compound; symmetry; system; method; remark; pair interaction energy (negative = attractive) [eV]
tetragonal Sc2PdPt8Bi; I4/mmm; middle pair; HSE06; doubtful: it includes the strain energy of another functional's geometry; -0.001
triclinic Pb8Sn4S9BrSe2; P1; middle pair; LDA; doubtful: a label or description may not fit the structure that was computed; 0.345
triclinic Zn13Fe2S6Se9; P1; far pair; optB86b-vdW; doubtful: it includes the strain energy of another functional's geometry; -0.050
triclinic InAg8Te6; P1; close pair; HISS; doubtful: it includes the strain energy of another functional's geometry; -0.540